[PBEsol] Ag₂AsOF₅ (Imm2), N dopant on an O site, substitution level 1/4: net spin moment of the cell = 1 μB, largest spin moment on one atom = 0.549 μB
[r2SCAN+D3(BJ)] Nb₂SrBa₃O₉ (P3̄m1), Si dopant on an O site (6-fold site), substitution level 1/18 (remark: doubtful: the moment doesn't fit the electron count, so bands are partly filled on this k-mesh): net spin moment of the cell = 0.875 μB, largest spin moment on one atom = 0.353 μB
[AM05] VNbO₅ (Pnma), Al dopant on a vanadium site, substitution level 1/4 (remark: doubtful: the moment doesn't fit the electron count, so bands are partly filled on this k-mesh): net spin moment of the cell = 1.074 μB, largest spin moment on one atom = 0.166 μB
[SOGGA11] sodium hexatitanate (Na₂Ti₆O₁₃) (C2/m), Pb dopant on a Na site, substitution level 1/4 (remark: doubtful): net spin moment of the cell = 0.328 μB, largest spin moment on one atom = 0.053 μB